When an O atom (bonded to 2 In and 2 Ga; 2.79 Å from the defect) at interstitial H (charge -1; as H on metal; nearest metals In at 1.8 Å, Ga at 1.9 Å, Ga at 2.5 Å, Ga at 2.8 Å and In at 3.8 Å) in amorphous InGaZnO4 generated with a cooling rate of 3 K/ps is calculated with DFT (r2SCAN) (remark: such values missed their lab check; a learned potential made the glass; usually not the lowest form at this charge; includes a lasting rearrangement of the glass), the nuclear quadrupole coupling constant C_Q of ¹⁷O is -3.81 MHz and the EFG asymmetry parameter η is 0.38.